a 6-atom Ag cluster on α-cristobalite SiO2(101) with 4.9 single silanols per nm², unreacted with the surface by r2SCAN+rVV10 (remark: this method missed its lab check; the flat form isn't level) => energy of the heaped or upright form less the flat-lying form -0.02 eV
amorphous InGaZnO4, In atom (with a share of the trapped electrons; neighbours O at 2.17, 2.19, 2.26, 2.37 and 2.55 Å; nearest metal Ga at 2.79 Å; 3.07 Å from the defect) at interstitial H (charge -1; as a hydroxyl; nearest metals Ga at 2.6 Å, Zn at 2.6 Å, Zn at 2.8 Å, In at 2.9 Å and In at 3.1 Å) by r2SCAN ΔSCF (remark: not checked against measurements; a learned potential made the glass; metals trap two of the electrons, and in HSE06 such forms are almost never as stable as charge +1; without the cell's charged background, about 0.2 eV higher per unit of positive charge) => indium 3d core-level binding energy minus its mean value in the film without defects 0.00 eV
aqueous cleavage of the Si-C bond of Si(OH)3-CH2OH (a cluster model of a low-k film, as made or after a plasma) by F⁻, 3 extra explicit H2O, [etchant] = 1 M, associative pathway by DLPNO-CCSD(T)/CBS//B3LYP-D4 plus ωB97M-V/SMD solvation (remark: this method missed its lab check) => ΔG‡ at 25 °C (maximum rise in G from the reactants or any prior minimum) 139.5 kJ mol⁻¹, common logarithm of the transition-state theory (TST) rate per bond per second in 1 molar etchant at 25 °C -11.6
α-Al2O3, F_O, q = +1, defect density 1×10²⁰ cm⁻³, without phonon-carrier scattering, orientational average by r2SCAN + T-matrix and Boltzmann transport (remark: this method missed its lab check on dopants that give free carriers; the defect's scattering is probably a little low) => κ_L at 200 K 68.9 W/m-K, κ_L at 400 K 25.7 W/m-K, κ_L at 600 K 16.5 W/m-K
gaseous ScCl2(hmds), hmds: bis(trimethylsilyl)amido by PBE0-D3(BJ) => Sc-Cl bond distance, center to ligand 2.326 angstrom, Sc-N bond distance, center to ligand 1.978 angstrom, q_IAO of the central Sc 1.29 e, net atomic charge of the central scandium atom by Bader partitioning 1.99 e
Al2Cu in I4/mcm, #140, Rh_Al by RPBE on r2SCAN geometries (remark: not checked against measurements) => Rh impurity formation energy, referenced to bulk Rh and bulk Al -0.52 eV
hexagonal GaN, nearest-neighbor Ca_Ga–Li_Ga pair, charge -2, Cs symmetry, local vibrational mode: the 5th highest of 5 found about its light atoms, in a phonon gap by r²SCAN (remark: the defect has a further local mode, which wasn't calculated; further local modes may be missing) => mode kinetic energy fraction on the defect Li 0.44, squared amplitude of the normalised mass-weighted eigenvector on one N atom at a distance of 2.04 Å from the defect Li 0.14, squared amplitude of the normalised mass-weighted eigenvector on one N atom at a distance of 2.02 Å from the defect Li 0.11, kinetic energy fraction of the mode localized on a Ga atom near the defect 0.06, kinetic energy fraction of the mode localized on a Ca atom near the defect 0.02, inclination to the c axis of the motion of the lithium atom in the defect 24 deg
single Mo atom adsorbed on a pseudomorphic Pt bilayer on Ir(111) by RPBE (remark: the same calculation in r2SCAN+rVV10 missed its lab check on metal adatoms; functionals disagree on its spin; the added element's arrangement is assumed) => E_ads (vs. isolated atom, negative = bound) -3.400 eV
one added water molecule (whole or as two hydroxyls) in amorphous In-Ga-Zn oxide (In:Ga:Zn = 2:3:1), at a site beside a void where it rests at charge 0 as two hydroxyls, with O bonded to Ga at 1.92 Å, In at 2.26 Å, and O bonded to Ga at 1.85 Å, In at 2.28 Å by HSE06 (remark: a learned potential made the glass; not checked against measurements, and a related check on crystals missed; one site in one model) => energy of two hydroxyls relative to the intact molecule -1.01 eV
C15 LuRh2, crystal structure from r2SCAN by r2SCAN + spin-orbit coupling + Boltzmann transport with a constant mean free path (remark: the same calculation in r2SCAN missed its lab check) => weak-field ordinary Hall coefficient at 295 K 1.30 ×10⁻¹⁰ m³/C
the gas-phase dissociation MeCp⁺ → C6H6 (SMILES CC1=CC=C[C]1) + H⁺, parent molecule: methylcyclopentadienyl radical by ωB97M-V//ωB97X-D3(BJ) (remark: not checked against measurements; a ground state's spin is unsure) => energy change on dissociation at 0 K 10.34 eV
MnP-type ZrTe in Pnma, r2SCAN structure, axes b < c < a by r²SCAN => resistivity–mean free path product for transport along a, constant-λ approximation 40.4 ×10⁻¹⁶ Ω m², resistivity–mean free path product for transport along b, constant-λ approximation 33.4 ×10⁻¹⁶ Ω m², c-axis ρ₀λ figure of merit in the constant-mean-free-path approximation 57.3 ×10⁻¹⁶ Ω m², ρλ product (constant mean free path, from the direction-averaged conductivity) 41.6 ×10⁻¹⁶ Ω m²
bare (010) surface of NiSi (space group Pnma, b < a and b < c), surface Ni atom (bonded to 3 Si, and to N of the adsorbate; 0.2 Å above the adsorbate-free surface's top heavy atom) beside reacted NF3 (split into N (on Ni and Si) and 3 × F (on Si)), adsorbed at a surface density of 0.89 × 10¹⁴ per cm² by PBEsol ΔSCF on r2SCAN+rVV10 geometries (remark: its lab check passed, but had no case like this; the thin slab distorts; the surface is metastable, as it has a lower form; its calibration, in a metal, may not carry over; other products may be lower) => Ni 2p3/2 core-level binding energy relative to E_F (calibrated against one experimental peak) 852.57 eV
gaseous SiFCl2I⁺, doublet, cation of: dichlorofluoroiodosilane by ωB97X-D3(BJ) => d(Si–F) 1.559 angstrom, minimum center–ligand bond length r(Si–Cl) 1.968 angstrom, center-to-ligand d_max(Si–Cl) 1.979 angstrom, d(Si–I) 2.545 angstrom, angle subtended at Si by two Cl atoms 118 deg, Cl-Si-F bond angle 114 deg
oxidative addition (OA) reaction between gaseous Ru(dmbd)(CO)2 and CH3CH2I that produces gaseous Ru(C2H5)(dmbd)I(CO)2, dmbd: 2,3-dimethylbutadiene by transition-state theory with Eckart tunneling on r2SCAN-D4//ωB97X-D3(BJ) (remark: the same calculation in ωB97M-V missed its lab check on rates; may be far slower at low pressure; backside and radical paths weren't searched) => log10 of the bimolecular rate constant in cm³/(molecule·s) at 100 °C (high-pressure limit) -22.3, log10 of the bimolecular rate constant in cm³/(molecule·s) at 200 °C (high-pressure limit) -21.0, log10 of the bimolecular rate constant in cm³/(molecule·s) at 300 °C (high-pressure limit) -20.1, log10 of the bimolecular rate constant in cm³/(molecule·s) at 400 °C (high-pressure limit) -19.4
a Si vacancy near the interface of SiO2 on Si(001) under 1.5% biaxial compression, 7.7 Å into the Si from interface 1, at a site bonded to 4 Si by TASK (remark: one site in one model; one charge is only metastable; the same calculation in HSE06 missed its lab check) => (+2/+1) charge transition level above the Si VBM -0.53 eV, (+1/0) charge transition level above the Si VBM -0.27 eV
vacancy-compensated Sr-doped Pca2₁ ZrO2, Sr on 3.12% of cation sites and vacancies on 1.56% of O sites, (001) layer under equibiaxial strain of +1%, one Zr31SrO63 special quasi-random cell, domain-wall-free switching through Pbcm with oxygen displaced across the cation layers by r2SCAN+rVV10 => cell volume per cation at the saddle point 33.70 Å³, calculated E_g (at the transition state) 3.6 eV
clean Cu(100), ordered monolayer of the carboxylic acid C19H38O2 (R-COOH → RCOO* + ½ H2, R = octadecyl), areal density 3.94 nm⁻², 1-molecule supercell by rev-vdW-DF2 (remark: not checked against measurements) => reaction energy per molecule relative to the uncoated surface and gas-phase molecules (negative = favorable) -2.41 eV, areal reaction energy ΔE/A (uncoated surface and gas as reference, ΔE < 0 favorable) -9.5 eV/nm², surface work function prior to functionalisation 4.82 eV
the reaction RuO(acac)* → Ru(acac)* + O* on Ru(0001), acac: acetylacetonate by optB88-vdW//rev-vdW-DF2 (remark: this method puts whole depositions too far uphill) => ΔE of reaction with adsorbates at infinite separation -0.33 eV
clean (100)-oriented TiN surface, reaction HfCl4 → HfCl3* + Cl* at a full inhibitor layer of pyridine (bound by pyridine → C5H4N* + ½ H2; 4.5 per nm²), less one molecule per cell,, 1.78 nm² periodic slab model by r2SCAN+rVV10 (remark: not checked against measurements; other bonds change too) => reaction energy from the separated reactants to the adsorbed products -0.98 eV
clean Mo(110), MoOCl4 adsorbed on a full inhibitor layer of butanethiol (bound by BuSH → C4H9S* + ½ H2; 5.9 per nm²), less one molecule per cell,, 1.54 nm² periodic slab model by r2SCAN+rVV10 (remark: not checked against measurements; the inhibitors move aside, over an unknown barrier) => adsorption energy for molecular (undissociated) adsorption, negative if favorable -5.02 eV
N2H4(ad) → 2 NH2(ad) on Rh(111) (CH2CHCH2 precoverage: 2.0 nm⁻²), periodic surface cell of 1.01 square nanometres by harmonic transition-state theory on rev-vdW-DF2 (remark: this method missed its lab check on clean surfaces' barriers) => log10(k_f/s⁻¹) at 200 °C 9.6, log10(k_f/s⁻¹) at 300 °C 10.0, log10(k_f/s⁻¹) at 400 °C 10.4, lg(k_rev/s⁻¹) at 300 °C, site-normalised, unit coverages -2.5
zirconium adatom on free-standing single-layer 1T-ZrS2 by HSE06 (remark: not checked against measurements) => q = 0 formation energy w.r.t. hcp Zr 0.40 eV, E^f(q = 0) at the Zr-rich limit 0.40 eV, E^f(q = 0) at the S-rich limit 5.69 eV
NiCl2(10-14), reaction Ni* + pyridine(g) → Ni(py)* (py = pyridine) at a top Ni atom (originally bonded to 5 Cl), in-plane supercell area: 1.44 nm2 by ωB97M-V//r2SCAN+rVV10 (remark: not checked against measurements) => reaction energy of the ligand's uptake -1.42 eV